Calculated properties

At the r²SCAN level, orthorhombic Ti2Cr in Cmcm, No. 63 (-0.5% biaxial strain in the (001) plane) shows a unit-cell parameter a of 3.053 Å, a cell parameter along the b axis of 12.76 Å, a c lattice constant of 4.616 Å, a mass density of 5.457 g cm⁻³, a mean nearest-neighbour distance of 2.443 Å and a smallest first-neighbour distance of chromium of 2.438 Å.

At the rVV10 level, rhombohedral SnGeO3 in R-3, No. 148 shows a unit-cell parameter a of 5.051 Å, a c lattice constant of 20.77 Å, a mass density of 5.196 g cm⁻³ and a mean nearest-neighbour distance of 1.978 Å.

According to r²SCAN, tetragonal Pt2Pd3 in I4/mmm, No. 139 (+1% biaxial strain in the (110) plane) has a unit-cell parameter a of 2.762 Å, a c lattice constant of 19.79 Å, a mass density of 15.61 g cm⁻³, a mean nearest-neighbour distance of 2.761 Å, a smallest first-neighbour distance of palladium of 2.760 Å and a largest Pd–ligand distance in the first coordination shell of 2.801 Å.

According to r²SCAN, alpha-Si3N4 (+1.5% biaxial strain in the (11-20) plane) has a unit-cell parameter a of 7.822 Å, a c lattice constant of 5.704 Å, a mass density of 3.122 g cm⁻³, a mean nearest-neighbour distance of 1.737 Å, a smallest first-neighbour distance of nitrogen of 1.732 Å and a largest N–ligand distance in the first coordination shell of 1.765 Å. As measured, unstrained Si3N4 (α, P31c) has a = 7.766 Å and a density of 3.2 g/cm³ (300 K).

At the r²SCAN level, monoclinic ordered LuAgSe1.5S0.5 in Cm, No. 8 (at 2 GPa) shows a unit-cell parameter a of 14.94 Å, a cell parameter along the b axis of 4.026 Å, a c lattice constant of 6.873 Å, a mass density of 7.363 g cm⁻³, a mean nearest-neighbour distance of 2.596 Å and an avg. NN distance at the Lu site (6 neighbors) of 2.764 Å.

At the r²SCAN level, rhombohedral BeZn4S3Te2 in R3m, No. 160 shows a unit-cell parameter a of 3.959 Å, a c lattice constant of 48.68 Å, a mass density of 4.688 g cm⁻³ and a mean nearest-neighbour distance of 2.384 Å.

At the r²SCAN level, cubic K2NbRuO6 in Fm-3m, No. 225 shows a unit-cell parameter a of 7.864 Å, a mass density of 5.028 g cm⁻³ and a mean nearest-neighbour distance of 2.116 Å.

According to r²SCAN, orthorhombic Ba2Ga3Si in Amm2, No. 38 has a unit-cell parameter a of 10.32 Å, a mass density of 5.090 g cm⁻³ and a mean nearest-neighbour distance of 2.859 Å.